Computed values

[HSE03] Zn₃PI₃ (space group Pm): computed E_g = 2.83 eV